First-principles data

1. amorphous Ga2O3, Ga atom (bonded to 4 O; 2.49 Å from the defect) at an O vacancy (charge +2; the missing O was bonded to 3 Ga; nearest metals Ga at 1.8 Å, Ga at 2.5 Å, Ga at 2.5 Å, Ga at 2.5 Å and Ga at 3.1 Å): HSE06 on r2SCAN geometries (remark: such values missed their lab check; a learned potential made the glass; includes a lasting rearrangement of the glass) C_Q(⁷¹Ga) -14.0 MHz
2. TiN (Fm-3m), adsorbed atomic C on the (100) surface, unreconstructed, with the step along [010], on the vicinal (501) surface with terraces 10.5 Å wide, one C per 8.4 Å of step, with C in the terrace's middle, bonded to 1 N of the terrace: DFT (PBEsol) height over the unrelaxed terrace surface, the lower of the 2 distinct values 1.12 Å, height relative to the unrelaxed terrace, upper of its 2 distinct values 1.15 Å, nearest C–N separation 1.32 Å
3. gas-phase protolysis TiCpCl3 + N2H4 → Ti(NH2NH)CpCl2 + HCl: ωB97X-D3(BJ) molar reaction entropy Δ_rS at T = 298 K and p = 1 bar -42.4 J/(mol K), zero-point vibrational energy contribution to the heat of reaction -11.2 kJ/mol
4. ordered Hf0.5Zr0.5O2 (Pc), tungsten–fluorine defect pair (W_Hf–F_O), polar orthorhombic phase, Hf and Zr in alternate (001) planes, charge 0, spin 3/2, on the O site with 2 Hf and 1 Zr at a mean 2.11 Å, about C1 symmetry, nucleus: Zr with 7 O at 2.04 to 2.29 Å, 3.42 Å from the atom with the most spin: PBEsol on HSE06 geometries (remark: not checked against measurements) ⁹¹Zr nuclear quadrupole coupling constant (NQCC) 17.9 MHz